DFT results

PBEsol+DMFT gives Mn$_3$Fe$_5$ [No. 166] (remark: not the ground state) a largest lasting moment of a d shell in the paramagnet of 0.631 μB and a largest instantaneous moment of a d shell of 2.093 μB.